Calculated properties

- outward diffusion of F at the Si/Ti-terminated C54-TiSi2(131) surface, axes a < b < c, the most weakly bound atom of an adsorbed layer of 5.4 F atoms/nm² (4 per cell), with the others left on the surface, from its most stable site up to 2.15 Å deep to that on the surface: r2SCAN+rVV10 + harmonic transition-state theory on rescaled rev-vdW-DF2 geometries and vibrations (remark: not checked against measurements; the saddle leads to a state with a displaced host atom) log₁₀ rate constant (s⁻¹) at 200 °C 10.6, log₁₀ rate constant (s⁻¹) at 300 °C 10.9, log₁₀ rate constant (s⁻¹) at 400 °C 11.2
- F diffusion into the Rh(110) surface, 1.6 × 10¹⁴ F atoms/cm², from the preferred adsorption site to the preferred site up to 2.15 Å below the surface: rev-vdW-DF2 + harmonic transition-state theory (remark: not checked against measurements; the saddle leads to a state with a displaced host atom) log₁₀ rate constant (s⁻¹) at 200 °C -37.8, log₁₀ rate constant (s⁻¹) at 300 °C -29.0, log₁₀ rate constant (s⁻¹) at 400 °C -22.9
- amorphous WO3, reaction W-O + HBr → W-Br + H-O of one molecule with one W-O bond, at one 1.69 Å bond picked as typical, with the attacked W bonded to 5 O, and the leaving O to 1 W: transition-state theory on r2SCAN+rVV10 (remark: not checked against measurements; a learned potential made the glass; its cells are open ones, with large voids; may be several orders of magnitude too high; the search is unsure in glasses with a metal; the attacked bond doesn't fully break; no tunnelling or back reaction) log₁₀ k (k in s⁻¹, from the reactant complex, 25 °C) -6.0, common logarithm of the rate per bond in s⁻¹ at sorption equilibrium with 1 bar of gas at 25 °C -6.1